Computed values

Q: What does DFT-PBEsol give for randomly distributed H interstitials in RuAl (Pm-3m) (concentration of 2.8 per 100 host sites)?
A: The typical nearest-neighbour H–H separation is 4.17 angstrom, the typical nearest-neighbor distance from H to Al is 1.84 angstrom, the typical nearest-neighbor distance from H to Ru is 1.67 angstrom, the typical nearest-neighbour Al–Al separation is 2.96 angstrom, the typical nearest-neighbor distance from Al to Ru is 2.57 angstrom and the typical nearest-neighbour Ru–Ru separation is 2.97 angstrom.